Calculated properties

- LiTiNO [Pmmn, No. 59]: r²SCAN (remark: doubtful) me* 0.91 m_e
- C4H12Cl2PtS2 [P2_1/c, No. 14]: DFT-LDA me* 1.23 m_e
- CsKInBi [R3m], at 2 GPa: LAK me* 0.46 m_e
- potassium copper gold iodide K2CuAuI6 [I4/mmm, No. 139]: TASK me* 0.40 m_e
- C6H3I3 [C2/c, No. 15]: HSE06+D3 me* 0.82 m_e
- Ba2HfGeO6 [P4/mmm, No. 123]: GGA-PBEsol me* 0.29 m_e
- GaB3N4 [Imm2, No. 44], at a pressure of 8 GPa: r²SCAN+D4 me* 0.40 m_e
- sodium indium hydride Na2InH5 [P4/mmm, No. 123]: HSE me* 0.38 m_e
- As2O5 [P6_3/mmc, No. 194]: PBEsol+D3(BJ) me* 0.57 m_e
- polar orthorhombic ZrO2, biaxially strained by +1.5% in the (010) plane: MS1 (remark: doubtful) me* 1.31 m_e
- CH2ClI [Pna21]: HSE06+D3(BJ) me* 1.37 m_e
- BaTa2O6 [C2/m]: GGA-PBEsol me* 1.05 m_e
- beryllium cadmium sulfide BeCd3S4 [I-42m, No. 121]: TASK me* 0.25 m_e
- hafnium oxide HfO3 [Cmcm, No. 63], biaxially strained by +1% in the (010) plane: DFT-LDA me* 1.01 m_e
- BaSbH [P1], +3% biaxial strain in the (010) plane: GGA-PBEsol (remark: doubtful: the gap is so narrow that the bands may be inverted) me* 0.24 m_e
- rubidium lead rhodium fluoride RbPbRhF6 [F-43m, No. 216]: HSE me* 0.68 m_e
- orthorhombic KNbO3, at a pressure of 5 GPa: vdW-DF2 me* 0.49 m_e
- RbAlPH [P6_3mc, No. 186]: revTPSS me* 0.42 m_e
- C5H4N2O2 [P2_1/m, No. 11], at a pressure of 3 GPa: HSE06+D3(BJ) me* 2.45 m_e
- cesium rubidium silver arsenide CsRb2Ag3As2 [R-3m, No. 166], biaxially strained by -3% in the (0001) plane: LAK me* 0.31 m_e
- C12H6N2O2S2 [P21/c], at 6 GPa: TASK me* 1.69 m_e
- sodium lutetium chloride Na3LuCl6 [R3, No. 146]: PBEsol+SOC me* 0.40 m_e
- C3H9ClGe [P2_1/m, No. 11], at a pressure of 4 GPa: GLLB-SC me* 1.45 m_e
- C2Cl2FNS [P212121], +1.2% biaxial strain in the (001) plane: r²SCAN+rVV10 me* 2.54 m_e